Calculations on an O atom (bonded to 2 In, 1 Ga and 1 Zn; to 1 In, 1 Ga and 1 Zn without the defect; 3.55 Å from the defect) at an O vacancy (charge +2; the missing O was bonded to 1 Ga and 2 Zn; nearest metals Zn at 2.0 Å, Zn at 2.0 Å, Ga at 2.6 Å, Ga at 2.9 Å and In at 3.7 Å) in amorphous InGaZnO4 with r²SCAN (remark: such values missed their lab check; a learned potential made the glass; includes a lasting rearrangement of the glass) yield an oxygen-17 quadrupolar coupling C_Q of -2.00 MHz and an electric field gradient asymmetry parameter of 0.67.